HSE06 on r²SCAN+rVV10 geometries gives P21/c ZrO2 with 6.25% of the cations replaced by Ge (-2% biaxial strain relative to the polar phase's (001) plane, lowest-energy orientation for this phase, one Zr30Ge2O64 SQS cell) (remark: not checked against measurements) a HOMO energy relative to the polar Pca2_1 film, anion-aligned of 0.05 eV and an E_CBM − E_CBM(polar Pca21 film), aligned at the anions of -0.33 eV.

r²SCAN+rVV10 predicts that a free-standing (101) film of 6 cation layers cut from tetragonal (P42/nmc) ZrO2 (indexed on a 3.6 × 3.6 × 5.2 Å cell, bare, doped with 2 Al for Zr and 1 O vacancy per 45 Å² cell, dopants in the second cation layer) (remark: not checked against measurements) has a ⟨ECoN⟩ of Al of 5.15, an average Al bond length of 1.878 Å, an average Bader effective charge of Al of 2.51 e, a d_min(Al–Al) of 3.00 Å, a smallest separation between aluminum and a vacant oxygen site of 2.53 Å and an average bond vector change in regions remote from the dopants of 0.04 Å.